{"formula": "isolated Ru atom on H–Si(111) with one H bonded to every outermost Si atom", "case": "reactive adsorption included", "xc": "r²SCAN+rVV10", "remark": "this method missed its lab check; it reacts with the surface, and a lower structure may well be missing", "adsorption energy relative to the isolated gas-phase atom (positive = exothermic) [eV]": 4.12}